We ran PET-OMat-S (machine-learned potential) on LiTaPtZn [F-43m] and found that its mean atomic volume is 15 Å³ per atom.
When CaMgRh2Si2 [P-3m1] is calculated with PET-OMat-S (machine-learned potential), the mean atomic volume is 18 Å³ per atom.
We ran rVV10 on C8H2Cl4O4 [C2/m] (at 1.5 GPa) and found that its mean atomic volume is 13 Å³ per atom.
We ran GGA-PBEsol on rhombohedral GaIn₃As₄ [R3̄m] and found that its mean atomic volume is 22 Å³ per atom.
When Cu3In2Sb [P4/mmm] is calculated with GGA-PBEsol, the mean atomic volume is 17 Å³ per atom.
We ran GGA-PBEsol on monoclinic Zn₄IrMn [C2/m] (+1.5% uniaxial strain parallel to [100]) and found that its mean atomic volume is 13 Å³ per atom.
We ran r²SCAN on cubic CuMg₃N [Pm3̄m] and found that its mean atomic volume is 15 Å³ per atom.
When tetragonal SrBaO₂ [P4/mmm] is calculated with rigid-ion Morse (force field), the mean atomic volume is 19 Å³ per atom.
We ran r²SCAN on ScHfAu4Si2 [Amm2] and found that its mean atomic volume is 17 Å³ per atom.
We ran r²SCAN on trigonal Ni₉FeMn₂ [P3̄m1] and found that its mean atomic volume is 11 Å³ per atom.
We ran r²SCAN on rhombohedral Ga₅In₂P₆Sb [R3m] and found that its mean atomic volume is 23 Å³ per atom.
We ran GGA-PBEsol on orthorhombic Ga₂Cu₄AgLiS₈ [Amm2] and found that its mean atomic volume is 18 Å³ per atom.